Computed values

crystal  symmetry  case  method  remark  result
K2Pt  Fm-3m  (111) surface, 8.6 Å film  vdW-DF3-opt1  -  electron affinity 1.84 eV
GdP₅ (gadolinium phosphide)  P2₁/m  Ca-on-Gd substitution (Ca_Gd), 1 of 6 replaced  DFT-HSE06  doubtful  net spin moment of the cell 34.75 μB; largest spin moment on one atom 6.891 μB
Ba₃Ti₂O₆ (barium titanium oxide)  I4/mmm  -  DFT-HSE06  -  density of states within about 0.4 eV of the Fermi level 0.210 states/eV per atom
Ti-Pt compound TiPt₅  Cmmm  (100) surface plane, 7.7-Å-thick slab  AM05  -  work function 4.97 eV
Ac2FeN3  Immm  O substituting for N (next to 2 Fe), 1 in 18  MS-B86bl  doubtful: it includes the strain energy of another functional's geometry  substitution energy -3.16 eV
MnCo₂Ge (manganese cobalt germanide)  Fm3̄m  Pt-on-Ge substitution (Pt_Ge), 1 of 8 replaced  SevenNet-l3i5 (machine-learned potential)  -  substitution energy 0.00 eV
Co2AlSi2  P-3m1  Pd substituting for Al, 1 in 6  DFT-PBEsol  -  density of states within about 0.4 eV of the Fermi level 0.454 states/eV per atom
Ca-Mg-Ag-Au compound CaMgAgAu₄  I4̄m2  -  DFT (LDA)  doubtful: it includes the strain energy of another functional's geometry  energy of mixing from CaMgAg5 and CaMgAu5 in the I-4m2 structure -39.83 meV/atom